DFT results

According to r²SCAN+rVV10, the reaction O-H* + O-BF2* → (O)2BF* + HF (later ligand exchange; following O-H* + BF3 → O-BF2* + HF; the grafted B is bonded to one O and one OH of the surface) on OH-covered a-SiO2 with 4.1 OH sites per nm² (slab area 1.45 nm² per cell) (remark: one patch of a glass that a learned potential made) has a ΔZPE of the activation barrier of -0.09 eV and a ΔZPE (reactants → separated products) of -0.12 eV.
At the r²SCAN+rVV10 level, the etch step (*Si)2SiI2 + HI(g) → (*Si)SiI3 + *SiH (HI breaking the Si-Si back bond; once the site has reacted with 1 HI) on Si(111), with one H on each top Si atom (1.15 nm² cell) (remark: other bonds change too) shows a vibrational zero-point correction to ΔE‡ with respect to the pre-reaction adsorption complex of 0.01 eV, a zero-point energy difference, transition state minus isolated reactants of 0.03 eV and a zero-point energy difference, product minus isolated reactants of 0.01 eV.
According to r²SCAN+rVV10, the ligand transfer F* + In(CH3)3 → CH3* + InF(CH3)2, which hands CH3 to a top Al atom (originally bonded to 3 O and 3 F) on fluorinated (0001)-oriented alpha-phase Al2O3, fluorine areal density 15.3×10¹⁴ cm⁻² (1.37 nm^2 surface supercell) has a change in zero-point energy from the adsorbed state to the transition state of -0.01 eV, a zero-point contribution to the energy of the transition state above the separated reactants of 0.00 eV, a ZPVE correction to the adsorption energy before reaction of 0.01 eV and a ZPE correction to the reaction energy (separated reactants → separated products) of 0.03 eV.
At the r²SCAN+rVV10 level, the etch step (*Ge)GeF3 + H2O(g) → *GeH + GeF3(OH)(g) (H2O breaking the last Ge-Ge back bond; once the site has reacted with 2 F2) on fluorine-terminated germanium (111) with one Ge-F bond per top-layer atom (supercell cross-section 1.25 nm²) (remark: an adsorbed atom starts beneath the surface; other bonds change too) shows a vibrational zero-point correction to ΔE‡ with respect to the pre-reaction adsorption complex of -0.18 eV and a zero-point energy difference, transition state minus isolated reactants of -0.05 eV.